Computed values

crystal  case  functional  remark  result
amorphous Si$_{3}$N$_{4}$ with 4.3 NH$_{2}$ and 4.3 NH per 100 Å² of surface  reaction [C9H21NO3Si]H* + Hf(NMe2)4 → [C9H21NO3Si]Hf(NMe2)3* + HNMe2 (Hf(NMe2)4 = tetrakis(dimethylamido)hafnium) at a full inhibitor layer of (3-aminopropyl)triethoxysilane (bound by APTES → SiC9H22NO3* + H*; 1.7 per nm²), 1.16 nm² cell  r²SCAN+rVV10  not checked against measurements; an unconfirmed saddle; its edge-sharing tetrahedra may be unusually reactive; one patch of a glass that a learned potential made; the reference layer relaxed to a lower form; the slab has a lower form  transition-state energy (relative to the separated reactants) -0.25 eV; activation barrier (from the adsorbed state) 0.70 eV
bare Ru(10$\bar{1}$0) surface  MoCl5 adsorbed on a full inhibitor layer of aniline (bound by aniline → C6H6N* + ½ H2; 3.3 per nm²), 0.92 nm² cell  r²SCAN+rVV10  not checked against measurements; r2SCAN+rVV10's magnetism here may be an artefact; the adsorbed precursor is ionized, so this holds only at about one per cell  molecular adsorption energy (negative if bound) -2.10 eV
a-SiO$_{2}$ slab with 4.1 surface OH per nm²  reaction O-[C3H9Si]* + Cu(dmap)2 → O-Cu(dmap)* + [C3H9Si]dmap (Cu(dmap)2 = bis(1-dimethylamino-2-propoxo)copper) at a full inhibitor layer of (dimethylamino)trimethylsilane (bound by SiMe3(NMe2) + H* → SiC3H9* + C2H7N; 2.8 per nm²), 1.45 nm² cell, gas at 10 Pa  transition-state theory on optB88-vdW//r²SCAN+rVV10  not checked against measurements; an unconfirmed saddle; crowded by its periodic images; one patch of a glass that a learned potential made; the slab has a lower form; with estimated vibrations  log10 of the rate constant of the reaction from the adsorbed state in s⁻¹ (250 °C) -14.0
a-HfO$_{2}$ slab with 6.7 surface OH per nm²  reaction [C6H5FN]* + HfCl4 → Cl* + [C6H5FN]HfCl3 at a full inhibitor layer of FC6H4NH2 (bound by FC6H4NH2 + OH* → C6H5NF* + H2O; 3.3 per nm²), 1.19 nm² cell, gas at 10 Pa  transition-state theory on rev-vdW-DF2//r²SCAN+rVV10  not checked against measurements; from a constrained structure, not a true saddle; one patch of a glass that a learned potential made; the constraint may raise the top; with estimated vibrations  log10 of the rate constant of the reaction from the adsorbed state in s⁻¹ (250 °C) 6.8